First-principles data

3-atom Ag cluster on TiN(111) terminated by a complete O layer at the positions of the next N layer, unreacted adsorbed state by r2SCAN+rVV10 (remark: this method missed its lab check; an idealized termination) -> energy of the heaped or upright form less the flat-lying form -0.28 eV
supported Ni_4 cluster on bare α-Al2O3(0001), unreacted adsorbed state by rev-vdW-DF2 (remark: the same calculation in r2SCAN+rVV10 missed its lab check; the flat form isn't level) -> energy of the heaped or upright form less the flat-lying form 0.27 eV
supported Ir_6 cluster on bare α-MoO3(010), unreacted adsorbed state by GGA-PBEsol (remark: the same calculation in r2SCAN+rVV10 missed its lab check; the flat form isn't level) -> energy of the heaped or upright form less the flat-lying form -0.01 eV
monolayer MoS2 with an adsorbed Ag_2 cluster, unreacted adsorbed state by HSE06+D3(BJ)//r2SCAN+rVV10 (remark: the same calculation in r2SCAN+rVV10 missed its lab check) -> energy of the heaped or upright form less the flat-lying form 0.13 eV
5-atom Al cluster on the clean buckled-dimer Si(100)-p(2×2) surface, unreacted adsorbed state by GGA-PBEsol (remark: the same calculation in r2SCAN+rVV10 missed its lab check; the flat form isn't level) -> energy of the heaped or upright form less the flat-lying form 1.72 eV
monolayer MoSe2 with an adsorbed W_2 cluster, unreacted adsorbed state by r2SCAN+rVV10 (remark: this method missed its lab check; rests on an intact structure that is metastable against reacting with the surface) -> energy of the heaped or upright form less the flat-lying form 0.07 eV
a 4-atom Ru cluster on α-cristobalite SiO2(101) with 4.9 NH2 per nm², unreacted with the surface by HSE06+D3(BJ)//r2SCAN+rVV10 (remark: the same calculation in r2SCAN+rVV10 missed its lab check; may include a change of the surface itself; the surface is metastable, as it has a lower form; the flat form isn't level) -> energy of the heaped or upright form less the flat-lying form 0.08 eV
graphene-supported Ni_4 cluster, unreacted adsorbed state by r2SCAN+rVV10 (remark: this method missed its lab check) -> energy of the heaped or upright form less the flat-lying form -0.84 eV
W ad-cluster of 5 atoms on Cu(111), unreacted adsorbed state by GGA-PBEsol (remark: the same calculation in r2SCAN+rVV10 missed its lab check) -> energy of the heaped or upright form less the flat-lying form -0.48 eV
monolayer WSe2 with an adsorbed Sn_3 cluster, unreacted adsorbed state by GGA-PBEsol (remark: the same calculation in r2SCAN+rVV10 missed its lab check) -> energy of the heaped or upright form less the flat-lying form 0.04 eV
Ni_4/h-BN monolayer, unreacted adsorbed state by rev-vdW-DF2 (remark: the same calculation in r2SCAN+rVV10 missed its lab check) -> energy of the heaped or upright form less the flat-lying form -1.38 eV
Zn_4 cluster on the clean m-HfO2(-111) surface, unreacted adsorbed state by GGA-PBEsol (remark: the same calculation in r2SCAN+rVV10 missed its lab check) -> energy of the heaped or upright form less the flat-lying form -0.07 eV
a 3-atom Ru cluster on bare RuAl(110), unreacted with the surface by GGA-PBEsol (remark: the same calculation in r2SCAN+rVV10 missed its lab check) -> energy of the heaped or upright form less the flat-lying form 1.69 eV
a 3-atom Pt cluster on bare wurtzite ZnO(10-10), unreacted with the surface by r2SCAN+rVV10 (remark: this method missed its lab check; rests on an intact structure that is metastable against reacting with the surface; the flat form isn't level) -> energy of the heaped or upright form less the flat-lying form 0.58 eV
adsorbed titanium cluster of 5 atoms on the clean Ta-terminated θ-TaN(0001) surface, unreacted adsorbed state by GGA-PBEsol (remark: the same calculation in r2SCAN+rVV10 missed its lab check) -> energy of the heaped or upright form less the flat-lying form 1.80 eV
cluster of 2 W atoms on the bare GaN(10-10) surface, unreacted adsorbed state by HSE06+D3(BJ)//r2SCAN+rVV10 (remark: the same calculation in r2SCAN+rVV10 missed its lab check; rests on an intact structure that is metastable against reacting with the surface) -> energy of the heaped or upright form less the flat-lying form 2.44 eV